Computed values

Task: estimate the DFT-LDA result for RbBiTi2O6 (rubidium bismuth titanium oxide) (Amm2).
Answer: density 6.73 g/cm³

Q: What does r2SCAN with spin-orbit coupling give for ThCuSbO (P4/nmm)?
A: The inversion energy by r2SCAN (negative if inverted) is -0.29 eV.

Task: estimate the r2SCAN+rVV10 result for KYTe2 (R-3m).
Answer: volume 35.0 Å³/atom

Task: estimate the r2SCAN meta-GGA result for SrLaCu2O6 (strontium lanthanum copper oxide) (Fm-3m).
Answer: formation energy -1.92 eV/atom

Q: What does r2SCAN+rVV10 give for LaBi3S6 (lanthanum bismuth sulfide) (Pmn21)?
A: The formation energy is -0.96 eV/atom.

Task: estimate the r2SCAN meta-GGA result for ScBrO2 (R-3m).
Answer: formation energy -2.18 eV/atom

Q: What does r2SCAN+rVV10 give for KAsF6 (potassium hexafluoroarsenate) (P-1)?
A: The energy above competing phases is 27 meV/atom.

Task: estimate the r2SCAN+rVV10 result for Li6Al5H5 (lithium aluminum hydride) (R-3m).
Answer: volume 11.1 Å³/atom

Task: estimate the r2SCAN meta-GGA result for rhombohedral lead scandium tantalate.
Answer: density 8.98 g/cm³ and cohesive energy 6.06 eV/atom

Q: What does DFT (PBEsol) give for the Sc-Co-In compound Sc2CoIn (P4/mmm)?
A: The formation energy is -0.45 eV/atom.

Task: estimate the r2SCAN meta-GGA result for Ca3Tl5Sb (calcium thallium antimonide) (P63/mcm).
Answer: formation energy -0.40 eV/atom

Q: What does r2SCAN meta-GGA give for Sr3GeS4 (R3m)?
A: The electron effective mass is 0.32 m_e.